Q: What does an estimate of Ce³⁺'s light (r2SCAN+U ΔSCF and a learned potential's force constants) give for Y3Si6N11 (space group P4bm)?
A: The estimated Stokes shift of Ce³⁺ is 0.35 eV and the estimated width of each of Ce³⁺'s two emission bands at 300 K is 265 meV.

Q: What does an estimate of Ce³⁺'s light (r2SCAN+U ΔSCF and a learned potential's force constants) give for LaLuB2O6 (space group P21/c)?
A: The estimated Stokes shift of Ce³⁺ is 0.30 eV and the estimated width of each of Ce³⁺'s two emission bands at 300 K is 228 meV.